[PBEsol+SOC] Fe₃N₂ (I4/mmm), +1.5% uniaxial strain along [100], other dimensions held (remark: not the ground state): DOS near E_F (about ±0.4 eV) = 1.171 states/eV per atom, highest spin moment of any atom = 2.582 μ_B, maximum absolute local orbital moment = 0.068 μ_B
[r2SCAN+D3(BJ)] MgAgSe₂O₆ (C2/m): DOS near E_F (about ±0.4 eV) = 0.212 states/eV per atom
[DFT-LDA] Cu₃CdZn₂S₆ (P3m1): DOS near E_F (about ±0.4 eV) = 0.531 states/eV per atom
[r2SCAN meta-GGA] Ca₃NbO₄ (P2/c), on the lattice of Ca3VO4: DOS near E_F (about ±0.4 eV) = 0.193 states/eV per atom
[r2SCAN meta-GGA] AlB2-type ScB2 (P6/mmm): DOS near E_F (about ±0.4 eV) = 0.273 states/eV per atom, direction-averaged ω_p = 5.579 eV, ω_p (basal plane) = 5.707 eV, ω_p ∥ c = 5.314 eV, directionally averaged resistivity–mean free path product = 10.59 10⁻¹⁶ Ω m², ab-plane ρ × λ = 9.959 10⁻¹⁶ Ω m²
[HSE06 hybrid DFT] alpha′-Ag3In (Pm-3m): DOS near E_F (about ±0.4 eV) = 0.279 states/eV per atom
[r2SCAN+rVV10+SOC] HfMo3Se2Te6 (P3m1): DOS near E_F (about ±0.4 eV) = 0.213 states/eV per atom
[TM] Zr3Ti6CN2 (C2/m): DOS near E_F (about ±0.4 eV) = 0.710 states/eV per atom
[r2SCAN+SOC] HfPdAuIn (Imm2): DOS near E_F (about ±0.4 eV) = 0.396 states/eV per atom
[optB88-vdW] Ti₂Co₃NiAl₆ (I4mm): DOS near E_F (about ±0.4 eV) = 0.630 states/eV per atom
[MS1] Au₄Cd₂Sn₃BiSb₂ (I-42m) (remark: doubtful): DOS near E_F (about ±0.4 eV) = 0.346 states/eV per atom
[DFT (PBEsol)] Ta₅Pt (P2/m): DOS near E_F (about ±0.4 eV) = 0.824 states/eV per atom
[PBEsol+SOC] Cu3Au-type MnPt₃: DOS near E_F (about ±0.4 eV) = 0.826 states/eV per atom, highest spin moment of any atom = 3.653 μ_B, maximum absolute local orbital moment = 0.019 μ_B [experiment: ordered moment 3.6 μB (for Mn)]
[r2SCAN+SOC] ordered TiTa₀.₅Nb₀.₅Cu₄ (C2/m), -2% biaxial strain in the (010) plane: DOS near E_F (about ±0.4 eV) = 0.434 states/eV per atom
[HSE06 hybrid DFT] ordered Al₀.₅Ga₀.₅ (Cm): DOS near E_F (about ±0.4 eV) = 0.142 states/eV per atom
[rSCAN] ordered Cd₀.₅Hg₀.₅Sn₀.₅Si₀.₅Bi₂ (I-4): DOS near E_F (about ±0.4 eV) = 0.152 states/eV per atom
[DFT (PBEsol)] Co₆Zn₃Si₂Ge (Cmmm): DOS near E_F (about ±0.4 eV) = 0.549 states/eV per atom
[HSE03] Hf₆Mo₃Tl₂In (Cmmm): DOS near E_F (about ±0.4 eV) = 0.433 states/eV per atom, E_mix (ref. Hf₂MoIn and Hf₂MoTl, both P4/mmm) = 0.719 meV/atom
[r2SCAN+SOC] ordered Hf₀.₅Zr₀.₅V₅ (C2/m), -1.6% biaxial strain in the (001) plane: DOS near E_F (about ±0.4 eV) = 1.561 states/eV per atom
[MS0] niobium nitride (Pm-3m): DOS near E_F (about ±0.4 eV) = 0.707 states/eV per atom
[vdW-DF3-opt2] La4NiPt3Si4 (C2), at 1.5 GPa: DOS near E_F (about ±0.4 eV) = 0.695 states/eV per atom
[DFT (PBEsol)] MoIr₂Zn (Cmmm): DOS near E_F (about ±0.4 eV) = 0.531 states/eV per atom
[BEEF-vdW] Hf₂Nb₂Zn (I4/mmm): DOS near E_F (about ±0.4 eV) = 0.999 states/eV per atom
[optB88-vdW] TaPdRhAl (I4/mmm): DOS near E_F (about ±0.4 eV) = 0.459 states/eV per atom, E_mix (ref. TaRh₂Al and TaPd₂Al, both P4/mmm) = -6.588 meV/atom
[DFT-LDA] LiSe3S5 (P1): DOS near E_F (about ±0.4 eV) = 0.244 states/eV per atom, E_mix (ref. LiSe₈ and LiS₈, both C2/m) = 25.89 meV/atom
[DFT (PBEsol)] La₃AlO (Pm-3m): DOS near E_F (about ±0.4 eV) = 0.683 states/eV per atom, VRH shear modulus G = 40.56 GPa, Hill-averaged Young's modulus = 102.8 GPa, stiffness matrix element C11 = 138.9 GPa, stiffness matrix element C12 = 41.27 GPa, stiffness matrix element C44 = 35.84 GPa
[TASK] ordered SnCd₂Se₀.₅Te₂.₅ (P3m1) (remark: doubtful): DOS near E_F (about ±0.4 eV) = 0.132 states/eV per atom
[HSE06 hybrid DFT] Ba₂Ag₂S₃O (Fmmm): DOS near E_F (about ±0.4 eV) = 0.214 states/eV per atom, VRH shear modulus G = 28.69 GPa, Hill-averaged Young's modulus = 73.51 GPa, ω_max(Γ) of the simulation cell = 360.6 cm⁻¹, Poisson's ratio (Hill) = 0.281, longitudinal acoustic velocity (polycrystalline average) = 4.253 km/s
[HSE06 hybrid DFT] ordered LaNi₄Si₀.₅Ge₀.₅ (Immm): DOS near E_F (about ±0.4 eV) = 0.412 states/eV per atom
[optB88-vdW] Sc₂CoIn (Cmmm): DOS near E_F (about ±0.4 eV) = 0.631 states/eV per atom, spin polarization near the Fermi level = 1.33 %, highest spin moment of any atom = 0.603 μ_B
[rSCAN] La₂AgPt₅Al₄ (Cmmm) (remark: doubtful): DOS near E_F (about ±0.4 eV) = 0.463 states/eV per atom
[DFT (PBEsol)] Ni₆Au₃ZnCu₂ (C2/m): DOS near E_F (about ±0.4 eV) = 1.159 states/eV per atom, spin polarization near the Fermi level = -31.99 %, VRH shear modulus G = 63.95 GPa, Hill-averaged Young's modulus = 172.8 GPa, ω_max(Γ) of the simulation cell = 251.9 cm⁻¹, highest spin moment of any atom = 0.346 μ_B